First-principles data

| Crystal | Space group | Functional | Mean density of states in a window of roughly ±0.2 eV centred on E_F [states/eV per atom] |
|---|---|---|---|
| hafnium zirconium titanium arsenide HfZrTi2As2 | I4mm | rMS-RPBEl | 0.495 |